First-principles data

[HSE06+BSE] InSbO3 in R3m, at 1.5 GPa: E_b^exc of the direct-exciton ground state = 0.397 eV, RI at 589 nm (incl. excitons) = 2.203
[rev-vdW-DF2] CuNCO in #63: reciprocal of the direction-averaged inverse hole effective mass = 1.117 m_0, G_VRH = 12.37 GPa, isotropic Young's modulus in the Voigt–Reuss–Hill (VRH) scheme = 31.14 GPa, ν_H = 0.259
[MACE-MPA-0 (machine-learned potential)] Ga5CoLa in #123: lowest ω_opt(Γ) (< 0 if imaginary) = 31.70 cm⁻¹
[MACE-MPA-0 (machine-learned potential)] Zr4BN3 in #221: lowest ω_opt(Γ) (< 0 if imaginary) = 162.8 cm⁻¹
[mTASK] K2Li4BiSb in Pmm2, -0.75% uniaxial strain along [001]: calculated energy gap = 3.23 eV
[PBEsol] Ir3Au in Cmmm: cell volume per atom = 14.7 A^3/atom
[HISS] NbRb2CsSe3Te in #8, +1% uniaxial deformation along [010]: lowest ω_opt(Γ) (< 0 if imaginary) = 27.68 cm⁻¹
[GAM] Li2KRbSe2 in #99: average electron effective mass = 0.26 m_0